Simulation summary

Within r²SCAN, O vacancy near the amorphous HfO2/amorphous InGaZnO4 interface (6.3 Å from interface 1 on the amorphous InGaZnO4 side) (remark: one site in one model; shallow levels aren't counted; a nearby site is lower; a lower state of another sort isn't counted; a lower structure may be missing) is found to have a stable charge state q for any EF in the a-InGaZnO4 gap of 2 e.
Within TASK, Sn on the Ga site near the a-SiO2/a-InGaZnO4 heterointerface (interface model 2) (2.5 Å from interface 1 on the amorphous InGaZnO4 side) (remark: one site in one model; shallow levels aren't counted; includes a wider rearrangement of the stack) is found to have a stable charge state q for any EF in the a-InGaZnO4 gap of 1 e.
oxygen vacancy with incorporated chlorine near the interface between amorphous Al2O3 and the amorphous InGaZnO4 beneath it (1.2 Å from interface 1 on the amorphous Al2O3 side) was studied in r²SCAN (remark: one site in one model; shallow levels aren't counted; includes a wider rearrangement of the stack), where its stable charge state q for any EF in the a-InGaZnO4 gap equals 1 e.